grain boundary diffusion of H along the Σ7 (321)[-111] symmetric tilt boundary in fcc Ir; RPBE (remark: the same calculation in r2SCAN missed its lab check); activation energy including any defect formation (along [-111]): 0.21 eV; activation energy including any defect formation (along [1-45]): 0.38 eV; activation energy in the easiest direction minus the bulk's: -0.10 eV; activation energy in the easiest direction minus the bulk's, plus the segregation energy: -0.78 eV
C diffusion along the coincidence interface of Mo(110) with Ta-terminated WC-type TaN(0001), matched at 15:14 surface cells, rotated by 0.4°, TaN strained by 1.4% and -0.7%; RPBE (remark: the same calculation in r2SCAN missed its lab check; an idealized interface); activation energy including any defect formation (along [-111]): 2.77 eV; activation energy including any defect formation (along [1-12]): 2.77 eV; activation energy in the easiest direction minus the bulk's: 1.53 eV; activation energy in the easiest direction minus the bulk's, plus the segregation energy: -0.47 eV
O diffusion along the Σ5 (001) twist grain boundary in fcc Cu; RPBE (remark: the same calculation in r2SCAN missed its lab check); activation energy including any defect formation (along [310]): 0.22 eV; activation energy including any defect formation (along [-130]): 0.21 eV; activation energy in the easiest direction minus the bulk's: -0.25 eV; activation energy in the easiest direction minus the bulk's, plus the segregation energy: -0.97 eV
diffusion of N along the fcc Au Σ5 (210)[001] symmetric tilt GB; GGA-PBEsol (remark: the same calculation in r2SCAN missed its lab check; may depend on the cell's width); activation energy including any defect formation (along [1-20]): 0.55 eV; activation energy in the easiest direction minus the bulk's: -0.28 eV; activation energy in the easiest direction minus the bulk's, plus the segregation energy: -1.01 eV
interfacial diffusion of Cl at the Mo(110)/Ru(0001) coincidence interface, 15:16 coincidence cell, rotation angle 24.7°, Ru strained by 3% and 0.9%; RPBE (remark: the same calculation in r2SCAN missed its lab check; an idealized interface); activation energy including any defect formation (along [-111]): 2.93 eV; activation energy including any defect formation (along [1-12]): 2.93 eV; activation energy in the easiest direction minus the bulk's: -0.06 eV; activation energy in the easiest direction minus the bulk's, plus the segregation energy: -1.25 eV
B diffusion along the Σ17 (530)[001] symmetric tilt grain boundary in bcc W; GGA-PBEsol (remark: the same calculation in r2SCAN missed its lab check); activation energy including any defect formation (along [001]): 2.77 eV; activation energy including any defect formation (along [3-50]): 2.98 eV; activation energy in the easiest direction minus the bulk's: 1.17 eV; activation energy in the easiest direction minus the bulk's, plus the segregation energy: -2.69 eV
Ca diffusion along the coincidence interface of Rh(111) with Al-terminated α-Al2O3(0001), matched at 3:1 surface cells, rotated by 30°, Al2O3 strained by -2.2% and -2.2%; GGA-PBEsol (remark: the same calculation in r2SCAN missed its lab check; an idealized interface; the cell's two interfaces act on each other across the thin layer); activation energy including any defect formation (along [-101]): 2.53 eV; activation energy including any defect formation (along [1-21]): 2.53 eV; activation energy in the easiest direction minus the bulk's: -0.98 eV; activation energy in the easiest direction minus the bulk's, plus the segregation energy: -3.01 eV
diffusive transport of lithium in the bulk of rhodium; r²SCAN (remark: this method missed its lab check); activation energy including any defect formation: 3.46 eV
Co diffusion along the symmetric tilt grain boundary of hcp Ru with boundary plane (11-23) and tilt axis [1-100]; RPBE (remark: the same calculation in r2SCAN missed its lab check); activation energy including any defect formation (along [1-100]): 1.54 eV
C migration along the Ti-terminated Cu(111)/TiN(111) coincidence interface, near-coincidence 4:3 cell, rotated through 30°, TiN layer under -2.4% and -2.4% in-plane strain; GGA-PBEsol (remark: the same calculation in r2SCAN missed its lab check; an idealized interface); activation energy including any defect formation (along [-101]): 0.88 eV; activation energy including any defect formation (along [1-21]): 0.88 eV; activation energy in the easiest direction minus the bulk's: -0.32 eV; activation energy in the easiest direction minus the bulk's, plus the segregation energy: -2.51 eV
Ag diffusion along the coincidence interface of Cu(111) with two sheets of graphene, commensurate 12:13 surface cells, θ = 16.1°, ε(graphene) = -1.5%, -1.5%; r2SCAN+rVV10 (remark: the same calculation in r2SCAN missed its lab check; an idealized interface); activation energy including any defect formation (along [-101]): 1.54 eV; activation energy including any defect formation (along [1-21]): 1.54 eV; activation energy in the easiest direction minus the bulk's: -0.38 eV; activation energy in the easiest direction minus the bulk's, plus the segregation energy: -0.94 eV
B diffusion along the Σ5 (001) twist grain boundary in bcc Mo; RPBE (remark: the same calculation in r2SCAN missed its lab check); activation energy including any defect formation (along [310]): 1.77 eV; activation energy including any defect formation (along [-130]): 1.77 eV; activation energy in the easiest direction minus the bulk's: 0.57 eV; activation energy in the easiest direction minus the bulk's, plus the segregation energy: -2.61 eV
Nb migration along the Ti-terminated Rh(111)/TiN(111) coincidence interface, near-coincidence 16:13 cell, rotated through 13.9°, TiN layer under -0.4% and -0.4% in-plane strain; r²SCAN (remark: this method missed its lab check; an idealized interface; metastable, as the host can rebuild around the defect); activation energy including any defect formation (along [-101]): 3.25 eV; activation energy including any defect formation (along [1-21]): 3.25 eV; activation energy in the easiest direction minus the bulk's: -0.43 eV; activation energy in the easiest direction minus the bulk's, plus the segregation energy: -0.24 eV